Calculated properties

We ran DD-PBE0 on HSE06 geometries on the vacancy–Ti complex (Vac_N–Ti_Si) in beta-Si3N4 (P63/m) (charge -2, spin 1/2, on the N site with 3 Si at a mean 1.74 Å, about Cs symmetry, nucleus: Si with 3 N at 1.78 to 1.81 Å, 2.57 Å from the atom with the most spin, mean of 2 alike) and found that its net unpaired spin inside the atomic Voronoi polyhedron is 0.022 electrons.